DFT results

With rev-vdW-DF2, we obtain for Ti(CH3CH(CH2)O) adsorbed on Si/Ti-terminated C54-TiSi2(131) (axes a < b < c) a r(C–O) within the adsorbate of 1.52 Å.
With rev-vdW-DF2, we obtain for AlH2(CH3O) on the Al-terminated (110) surface of Al3Ta a r(C–O) within the adsorbate of 1.44 Å and a r_max(Al–H), adsorbate-internal bonds of 1.81 Å.